Formula & Space group & Functional & Magnetic moment per atom [μB/atom] \\
\hline
Li2Se & Pnma & r2SCAN meta-GGA & 0.00 \\
LaMgTiN3 & C2/c & r2SCAN meta-GGA & 0.00 \\
BiKO$_6$OsSc & R3, No. 146 & HSE06 hybrid DFT & 0.00 \\
BaLaO$_5$Sb & P$\bar{1}$, No. 2 & r2SCAN meta-GGA & 0.00 \\
NiO$_4$Se$_2$Ta$_2$ & Pm, No. 6 & r2SCAN+rVV10 & 0.01 \\
MoN$_7$ & P4mm, No. 99 & GGA-PBEsol & 0.00 \\
orthorhombic cobalt monophosphide & - & GGA-PBEsol & 0.00 \\
Fe$_4$PS$_3$ & P4mm, No. 99 & r2SCAN meta-GGA & 0.00 \\